Ta in place of one Si atom in the top plane of the Si-terminated tetragonal MoSi2(112) surface was studied in rev-vdW-DF2 (remark: this method missed its lab check on pure metals), where its energy to replace one silicon atom with tantalum using the elemental solids as reservoirs equals 1.44 eV and its energy of segregation from the corresponding site 4.4 Å deep to this site (negative if favorable) equals -0.13 eV.

Within r²SCAN, an O atom (neighbours Zn at 1.89 Å (which has 4 O), Zn at 1.92 Å (4 O), Zn at 1.95 Å (4 O); 2.45 Å from the defect) at an O vacancy (charge +1; the missing O was bonded to 2 Ga and 2 Zn; nearest metals Ga at 1.7 Å, Zn at 2.4 Å, Zn at 2.7 Å, Ga at 2.9 Å and Zn at 3.3 Å) in gallium zinc oxide (amorphous, 1 Ga per 2 Zn) (remark: a learned potential made the glass; it may ionize in a larger cell; this form is never the stable one in HSE06) is found to have a local s spin magnetization inside the PAW sphere of 0.005 electrons and a p-projected spin density integrated over the atomic PAW sphere of 0.051 electrons.

Within DFT-LDA, monoclinic (P21/c) ZrO2 with Gd on 12.5% and Ce on 6.25% of cation sites and compensating vacancies on 3.12% of O sites (unstressed, disorder represented by a single Zr26Gd4Ce2O62 quasirandom cell) (remark: not checked against measurements) is found to have a shortest cell edge in the pseudocubic setting of 5.177 Å, a bpc (apc ≤ bpc ≤ cpc) of 5.191 Å and a longest pseudocubic axis of 5.331 Å.

Within r²SCAN, Mg on the Ga site next to N on the O site in β-Ga2O3 (most stable geometry for each charge state) (remark: the supercell may bias an open shell's anisotropy; not checked against measurements) is found to have a linear strain dependence of the formation energy under in-plane biaxial tension on (001), defect charge +3, Fermi level pinned at the valence band edge of -75 meV/% and a first derivative of the defect formation energy with respect to tensile strain, [100] uniaxial stress, q = +3, Fermi level pinned at the top of the valence band of 53 meV/%.

the F⁻ + Ge(NH2)⁺ ion-pair channel of gas-phase GeF(NH2) under electron impact was studied in ωB97M-V//ωB97X-D3(BJ) (remark: not checked against measurements), where its minimum energy thermochemically required for the reaction at 0 K equals 8.94 eV.

a regular Si-O bond near the interface of monoclinic HfO2(001) on amorphous SiO2 (0.6 Å into the amorphous SiO2 from interface 1, total charge 0, reaction: Si-O + H2 → Si-H + H-O) was studied in HISS (remark: one path at one site in one model; the bonds that change differ from those named; may include a change elsewhere in the stack; not checked against measurements), where its EFS − EIS equals 1.04 eV.

breakdown of BH2N(CH3)2 already adsorbed on molybdenum (111) into N(CH3)2* and BH2* was studied in rev-vdW-DF2 (remark: not checked against measurements), where its energy change of the surface reaction, each species adsorbed on its own equals -0.28 eV.

Within HSE06 on r2SCAN geometries, an O atom (bonded to 3 Ga; 2.76 Å from the defect) at interstitial H (charge -1; as a hydroxyl; nearest metals Zn at 2.3 Å, Zn at 2.4 Å, Ga at 2.7 Å, Zn at 2.7 Å and Ga at 2.7 Å) in amorphous In-Ga-Zn-O (In:Ga:Zn = 2:2:1) (remark: such values missed their lab check; a learned potential made the glass; the structure isn't a minimum in HSE06; metals trap two of the electrons, and in HSE06 such forms are almost never as stable as charge +1) is found to have a ¹⁷O quadrupolar coupling constant C_Q of 4.92 MHz.

Within r2SCAN+rVV10, a surface O atom (bonded to H and Si, and to In of the adsorbate; donating an H bond to O; 0.2 Å below the adsorbate-free surface's top heavy atom) beside intact adsorbed InMe3 on α-quartz SiO2(0001) with 9.7 geminal silanols per nm² (coverage 0.70 per nm²) is found to have a bond length d(O-H) of 0.99 Å, a bond length d(O-Si) of 1.63 Å, a r(O_surf–In_ads) of 2.42 Å and a H···O distance of the donated hydrogen bond of 1.69 Å.

the gas-phase dissociation AlMe2Et → AlMeEt + CH3 was studied in ωB97M-V//ωB97X-D3(BJ) (remark: not checked against measurements), where its bond dissociation energy D_0 equals 3.62 eV.

Within optB88-vdW//r2SCAN+rVV10, the reaction O-H* + MoOCl4 → O-MoCl4(OH)* on a-WO3 with 4.1 OH/nm² (W native oxide model) (lateral cell area: 1.46 nm²) (remark: not checked against measurements; one patch of a glass that a learned potential made; other bonds change too) is found to have an energy of the adsorbed products relative to the separated reactants of -0.45 eV.

W(CO)6 on an otherwise clean Co(0001) surface (1.19 intact molecules per nm²) was studied in rev-vdW-DF2 (remark: the same calculation in r2SCAN+rVV10 missed its lab check; at best metastable, as a reacted form is lower in r2SCAN+rVV10), where its electronic adsorption energy ΔE_ads, exothermic negative equals -2.51 eV.

the elementary step SiH2I2* → SiH2I* + I* on the Ni-terminated (100) surface of δ-Ni2Si (axes b < a < c) was studied in harmonic transition-state theory on rev-vdW-DF2 (remark: this method missed its lab check on barriers; it probably has a faster way to split), where its log₁₀ of the surface reaction probability per collision from the gas phase at 300 °C equals 0.0.

Within r2SCAN+rVV10, initially bare Rh(100), after adsorbing 3.5 O per nm² (1.15 nm² cell) (remark: from a provisional projection; its electronic state is in doubt) is found to have a mean O-Rh ICOHP for added oxygen bonded to 4 Rh of -2.25 eV and an ICOBI_avg (O–Rh) for added O with 4 O–Rh bonds of 0.32.

Within r2SCAN-D4/SMD//B3LYP-D4, Si–N scission by HF2⁻(aq) at SiF2-NH in cyclo-SiF2NH(SiH2NH)2 (Si3N4 cluster model) (3 additional explicit waters, etchant concentration 1 mol/L, associative mechanism, alternative to the lowest-energy path located) (remark: this method missed its lab check; ωB97M-V's Si-N barriers are far below those from measured etch rates) is found to have a maximum Gibbs energy rise from the reactants or any minimum to a later transition state at 25 °C of 59.1 kJ mol⁻¹.

Fe interstitial in a-SiO2 (averaged over the lowest-energy site in each cell) was studied in PBEsol on r2SCAN geometries (remark: not checked against measurements; a learned potential made the glass; inside a band), where its charge-state transition level (3+/2+) referenced to the VBM equals -0.90 eV.